Computed values

Compound; Functional; Remark; Result
crystalline Ti3HfN4 on amorphous Al2O3 with 7 O/nm² between them; r2SCAN meta-GGA; a learned potential made the glass; work function of the parted electrode 5.880 eV
crystalline Ti3YN4 on top of hafnium oxide, with 7 O/nm² at the interface; r2SCAN meta-GGA; a learned potential made the glass; work function of the parted electrode 4.916 eV
crystalline Cr3Ru on top of hafnium oxide, with 2 O/nm² at the interface; r2SCAN meta-GGA; a learned potential made the glass; "work function of the parted electrode 4.815 eV; unrelaxed work of separation 3.455 J/m²"
TaW on top of alumina; r2SCAN meta-GGA; a learned potential made the glass; "work function of the parted electrode 4.098 eV; unrelaxed work of separation 2.914 J/m²"
Hf3Al on top of zirconia; r2SCAN meta-GGA; a learned potential made the glass; "work function of the parted electrode 3.599 eV; unrelaxed work of separation 4.153 J/m²"
largely disordered PbRh on amorphous HfO2 with 2 O/nm² between them; r2SCAN meta-GGA; a learned potential made the glass; "work function of the parted electrode 4.971 eV; unrelaxed work of separation 1.903 J/m²"
Ti3W on top of zirconia; r2SCAN meta-GGA; a learned potential made the glass; "work function of the parted electrode 3.560 eV; unrelaxed work of separation 4.236 J/m²"
ScW on top of alumina; r2SCAN meta-GGA; a learned potential made the glass; "work function of the parted electrode 3.080 eV; unrelaxed work of separation 3.892 J/m²"
crystalline VC on amorphous HfSiO4 with 7 O/nm² between them; r2SCAN meta-GGA; a learned potential made the glass; work function of the parted electrode 5.536 eV
largely disordered Y3Tc on amorphous HfO2 with 4.5 O/nm² between them; r2SCAN meta-GGA; a learned potential made the glass; work function of the parted electrode 3.080 eV
crystalline Zr3AlC4 on amorphous Al2O3 with 7 O/nm² between them; r2SCAN meta-GGA; a learned potential made the glass; work function of the parted electrode 4.840 eV
crystalline TaVC2 on top of hafnium silicate, with 7 O/nm² at the interface; r2SCAN meta-GGA; a learned potential made the glass; work function of the parted electrode 5.129 eV